DFT results

* Hf1 Ru2 Si1 (P4/mmm, #123): MS0 (remark: doubtful: the cell and its end members may not have kept one structure) ΔE_mix vs. Pm3̄m RuSi and Pm3̄m RuHf 3.210 meV/atom